DFT results

Within optB88-vdW//rev-vdW-DF2, Cp adsorbed on Ir(211) precovered with 5.5 O per nm² (1.09 nm² cell) (remark: the same calculation in rev-vdW-DF2 missed its lab check on clean surfaces) is found to have a formation energy referenced to gas-phase CH₄ and H₂ of 4.37 eV and an adsorption energy relative to that on the clean surface (positive = destabilized) of 1.10 eV.